DFT results

According to r²SCAN, tetragonal Sr2Rh4BiAs3 (space group No. 115) has an electronic DOS at the Fermi energy of 0.53 per eV per atom.
According to r²SCAN, HfNbMnFe (space group F-43m) has an electronic DOS at the Fermi energy of 0.34 per eV per atom.
At the r²SCAN level, B2 TiNi (space group Pm-3m) shows an electronic DOS at the Fermi energy of 1.23 per eV per atom.
According to r²SCAN, monoclinic La8Zn2Ga (space group No. 12) has an electronic DOS at the Fermi energy of 0.96 per eV per atom.
According to r²SCAN, Hf11Ni4Zn9 (space group Cmmm) has an electronic DOS at the Fermi energy of 0.47 per eV per atom.
According to r2SCAN+rVV10, tetragonal UBi2 (space group No. 129) has an electronic DOS at the Fermi energy of 0.63 per eV per atom.
According to r²SCAN, Hf5FeRu4 (space group P4/mmm) has an electronic DOS at the Fermi energy of 0.23 per eV per atom.
At the r²SCAN level, ScTiCo4Al2 (space group P4/mmm) shows an electronic DOS at the Fermi energy of 0.24 per eV per atom.